crystal, symmetry, method, result
Mg₂Ir₅GeB₂, #127, r2SCAN, reflectance (450 nm) 48 %; reflectance (550 nm) 44 %; reflectance (633 nm) 44 %; reflectance (650 nm) 43 %
C₆ON₄, #14, r2SCAN+rVV10 shifted to the HSE06 gap, refractive index at 589 nm (at 54° from c) 1.67; refractive index at 589 nm (at 32° from a) 1.71; refractive index at 589 nm (along b) 1.80
RbBr6Cl, P1, r2SCAN+rVV10, mean Bader basin volume (Rb) 28.9 Å³; mean Bader basin volume (Br) 35.8 Å³; mean Bader basin volume (Cl) 31.0 Å³
Cs₃Ge₂I₄Br₃, #71, r2SCAN+rVV10, energy above hull 16 meV/atom; cohesive energy 2.92 eV/atom; density 4.44 g/cm³; formation energy with spin-orbit coupling -1.183 eV/atom
C4H3BrN2O, P21/c, r2SCAN+rVV10, mean electron effective mass 4.40 m_e
Sc2HfPd3, Cmmm, r2SCAN, states at the Fermi level per eV per atom of its element (Sc 3d) 0.84; states at the Fermi level per eV per atom of its element (Hf 5d) 0.91; states at the Fermi level per eV per atom of its element (Pd 4d) 0.22
TiCuGaGe, P4/nmm, r2SCAN, plasma frequency 4.80 eV; rms Fermi velocity 5.00 ×10⁵ m/s; resistivity times mean free path 11.2 ×10⁻¹⁶ Ω m²; lowest plasma frequency 4.42 eV; highest plasma frequency 4.98 eV; resistivity times mean free path along best axis 10.7 ×10⁻¹⁶ Ω m²
YCoNiSi₂, #119, r2SCAN, colour CIELAB (L*) 70; colour CIELAB (a*) 8; colour CIELAB (b*) 4; colour CIELAB (C*) 9
Co3(P2O7)2, P-1, r2SCAN+U, energy above hull 87 meV/atom; density 3.30 g/cm³
BiIn₂SbO₈, #65, r2SCAN, formation energy -1.5 eV/atom
Sr₂Cu(BO₃)₂, #12, r2SCAN+U, energy above hull 6 meV/atom; density 4.55 g/cm³
Mg₂RhGa₃, #194, r2SCAN, reflectance (450 nm) 56 %; reflectance (550 nm) 60 %; reflectance (633 nm) 60 %; reflectance (650 nm) 59 %
CBr₃F, #62, r2SCAN+rVV10 shifted to the HSE06 gap, refractive index at long wavelengths 1.77; electronic permittivity 3.14; refractive index at 589 nm 1.80; birefringence at long wavelengths 0.170; birefringence at 589 nm 0.188; Abbe number 33
CaZn(SO₄)₂, #12, r2SCAN, electron mass (along b) 0.47 m_e; electron mass (at 17° from the normal to the bc plane) 0.59 m_e; electron mass (at 17° from c) 0.64 m_e
CeCuGe₂, #63, r2SCAN, field gradient Vzz (Cu) 0.23 ×10²¹ V/m²; field gradient's asymmetry (Cu) 0.28; quadrupole coupling size (Cu) 1.24 MHz; highest NQR line (Cu) 0.628 MHz
La₃CoAlS₇, #173, r2SCAN, mean Bader basin volume (La) 20.8 Å³; mean Bader basin volume (Co) 10.9 Å³; mean Bader basin volume (Al) 4.9 Å³; mean Bader basin volume (S) 27.9 Å³